Simulation summary

- amorphous SiO2 with 4.1 F per nm², ligand transfer F* + AlCl(CH3)2 → Cl* + AlF(CH3)2, which hands Cl to a top Si atom (originally bonded to 3 O and 1 F), 1.45 nm² cell: HSE06-D3(BJ)//r2SCAN+rVV10 (remark: not checked against measurements; one patch of a glass that a learned potential made) adsorption energy of the reactant in the initial state, negative when bound -0.83 eV, reaction energy ΔE = E(separated products) − E(separated reactants) 0.32 eV
- Cl-covered Si(111), reaction SiH2(g) + Cl* → SiH2Cl* (insertion in a surface bond) at a surface Si atom, 1.15 nm² cell: rev-vdW-DF2//r2SCAN+rVV10 (remark: not checked against measurements; a structure isn't fully relaxed; other bonds change too) ΔE_ads before reaction (negative if bound) -0.67 eV